First-principles data

When the 119Sn Mössbauer spectrum of calcium tin sulfide (CaSn$_{2}$S$_{3}$) [No. 11] is calculated with r²SCAN, the mean IS (vs. CaSnO$_{3}$ or SnO$_{2}$) is 3.62 mm/s.
We ran r²SCAN on the 119Sn Mössbauer spectrum of intermetallic BaMg$_{3}$Sn$_{3}$ [No. 11] and found that its mean IS (vs. CaSnO$_{3}$ or SnO$_{2}$) is 2.15 mm/s.
When the 119Sn Mössbauer spectrum of SrSn5Br12 [C2/m] is calculated with r²SCAN+rVV10, the mean IS (vs. CaSnO$_{3}$ or SnO$_{2}$) is 4.26 mm/s.
We ran r²SCAN on the 119Sn Mössbauer spectrum of zinc manganese tin oxide (ZnMnSn$_{2}$O$_{6}$) [No. 146] and found that its mean IS (vs. CaSnO$_{3}$ or SnO$_{2}$) is 0.25 mm/s.
When the 119Sn Mössbauer spectrum of intermetallic CoPd$_{2}$Sn$_{4}$ [No. 166] is calculated with r²SCAN, the mean IS (vs. CaSnO$_{3}$ or SnO$_{2}$) is 2.05 mm/s.
When the 119Sn Mössbauer spectrum of intermetallic FeSn$_{2}$ [No. 12] is calculated with r²SCAN, the mean IS (vs. CaSnO$_{3}$ or SnO$_{2}$) is 2.32 mm/s.
We ran r²SCAN on the 119Sn Mössbauer spectrum of Sn$_{2}$P$_{5}$O$_{15}$ [No. 7] and found that its mean IS (vs. CaSnO$_{3}$ or SnO$_{2}$) is 2.86 mm/s.
We ran r²SCAN on the 119Sn Mössbauer spectrum of La2Rh4Sn3As [P-4m2] and found that its mean IS (vs. CaSnO$_{3}$ or SnO$_{2}$) is 1.71 mm/s.
We ran r²SCAN on the 119Sn Mössbauer spectrum of ScHfCu2Sn2 [P3m1] and found that its mean IS (vs. CaSnO$_{3}$ or SnO$_{2}$) is 1.54 mm/s.
When the 119Sn Mössbauer spectrum of intermetallic Ba$_{3}$Ga$_{2}$Sn$_{7}$ [No. 10] is calculated with r²SCAN, the mean IS (vs. CaSnO$_{3}$ or SnO$_{2}$) is 2.47 mm/s.
We ran r²SCAN on the 119Sn Mössbauer spectrum of intermetallic Ba$_{2}$PdSn$_{3}$ [No. 69] and found that its mean IS (vs. CaSnO$_{3}$ or SnO$_{2}$) is 2.02 mm/s.
When the 119Sn Mössbauer spectrum of sodium tin fluoride (Na$_{2}$Sn$_{3}$F$_{8}$) [No. 1] is calculated with r²SCAN, the mean IS (vs. CaSnO$_{3}$ or SnO$_{2}$) is 3.31 mm/s.
When the 119Sn Mössbauer spectrum of intermetallic Ca$_{3}$Pd$_{6}$Sn$_{5}$ [No. 59] is calculated with r²SCAN, the mean IS (vs. CaSnO$_{3}$ or SnO$_{2}$) is 1.84 mm/s.
We ran r²SCAN on the 119Sn Mössbauer spectrum of intermetallic Y$_{2}$In$_{3}$Sn$_{3}$ [No. 47] and found that its mean IS (vs. CaSnO$_{3}$ or SnO$_{2}$) is 2.40 mm/s.
We ran r²SCAN on the 119Sn Mössbauer spectrum of Y6Pt2Sn [Immm] and found that its mean IS (vs. CaSnO$_{3}$ or SnO$_{2}$) is 1.81 mm/s.
When the 119Sn Mössbauer spectrum of La6Pd2Sn [Immm] is calculated with r²SCAN, the mean IS (vs. CaSnO$_{3}$ or SnO$_{2}$) is 1.92 mm/s.